At the rev-vdW-DF2 level, the band of the antisymmetric Hf-N stretch of N bonded to two C and Hf (mixed with the rock of CH3 bonded to N; symmetric N-C stretch of CH3 bonded to N; one mode per cell) at the reacting site after the step O-H* + HfCp(NMe2)3 → O-Hf(NMe2)3* + CpH on (101)-oriented alpha-cristobalite SiO2 with 4.9 Q3 Si-OH surface sites per nm² (1.6 nm² cell) (remark: the product may have lower forms) shows an average bond length for the stretching mode of 2.040 Å.